DFT results

Ca3AsBr3 in Pm-3m, #221 was studied in r2SCAN+rVV10, where its vibrational free energy (50 K) equals 24 meV/atom, its vibrational free energy (100 K) equals 18 meV/atom, its vibrational free energy (200 K) equals -7 meV/atom, its vibrational free energy (298 K) equals -43 meV/atom, its vibrational free energy (600 K) equals -198 meV/atom and its vibrational free energy (1000 K) equals -463 meV/atom.